Simulation summary

| Formula | Case | Theory | Remark | log₁₀ of the rate coefficient in cm³ molecule⁻¹ s⁻¹ at 100 °C in the high-pressure limit | log₁₀ of the rate coefficient in cm³ molecule⁻¹ s⁻¹ at 200 °C in the high-pressure limit | log₁₀ of the rate coefficient in cm³ molecule⁻¹ s⁻¹ at 300 °C in the high-pressure limit | log₁₀ of the rate coefficient in cm³ molecule⁻¹ s⁻¹ at 400 °C in the high-pressure limit |
|---|---|---|---|---|---|---|---|
| the gas-phase reaction HfCl4 + Si(OH)3(Si(OH)3) → Hf(Si(OH)3)Cl3 + SiCl(OH)3 | second reactant: a molecular model of an oxygen vacancy, which is an Si-Si bond; surface modeled: silica | transition-state theory with Eckart tunneling on r²SCAN-D4//ωB97X-D3(BJ) | not checked against measurements; the pair has a much lower bound form, so the molecule may stay on the site instead; another of the model's groups binds in the highest saddle, which may lie too low; a lower saddle may exist; the pair may be trapped as a complex | -25.0 | -23.1 | -21.9 | -21.0 |
| homogeneous gas-phase protolytic reaction between InH2(CH3) and H2 producing InH3 and CH4 | - | transition-state theory with Eckart tunneling on ωB97M-V//ωB97X-D3(BJ) | this method missed its lab check on rates | -31.9 | -28.0 | -25.3 | -23.4 |
| gas-phase MeCp protonolysis MeCpPtMe3 + PH3 → Pt(CH3)3(PH2) + MeCpH | MeCpH: 1-methylcyclopentadiene | transition-state theory with Eckart tunneling on PBE0-D3(BJ)//ωB97X-D3(BJ) | the same calculation in ωB97M-V missed its lab check on rates | -23.3 | -21.2 | -19.9 | -18.9 |
| homogeneous gas-phase protolytic reaction between MoClF3 and HF producing MoF4 and HCl | - | transition-state theory with Eckart tunneling on PW6B95-D3(BJ)//ωB97X-D3(BJ) | the same calculation in ωB97M-V missed its lab check on rates | -19.1 | -17.8 | -16.9 | -16.3 |
| homogeneous gas-phase protolytic reaction between RuO(OH)F3 and H2O producing RuO(OH)2F2 and HF | - | transition-state theory with Eckart tunneling on PW6B95-D3(BJ)//ωB97X-D3(BJ) | the same calculation in ωB97M-V missed its lab check on rates | -16.3 | -15.9 | -15.6 | -15.3 |
| homogeneous gas-phase protolytic reaction between Ta(CH3)3ClF and HF producing Ta(CH3)3F2 and HCl | - | transition-state theory with Eckart tunneling on ωB97M-V//ωB97X-D3(BJ) | this method missed its lab check on rates | -16.7 | -16.0 | -15.5 | -15.1 |
| gas-phase protolysis Ru(acac)2(CO)2 + H2O2 → Ru(acac)(OOH)(CO)2 + Hacac | Hacac: acetylacetone (enol), acac: acetylacetonate | transition-state theory with Eckart tunneling on r²SCAN-D4//ωB97X-D3(BJ) | the same calculation in ωB97M-V missed its lab check on rates; part of the path wasn't followed, so the barrier may be higher | -18.6 | -16.5 | -15.7 | -15.4 |
| gas-phase protolysis Mo((CH3)3CN)2Cl2 + N2H4 → Mo((CH3)3CN)2(NH2NH)Cl + HCl | - | transition-state theory with Eckart tunneling on PBE0-D3(BJ)//ωB97X-D3(BJ) | the same calculation in ωB97M-V missed its lab check on rates | -18.1 | -17.3 | -16.8 | -16.4 |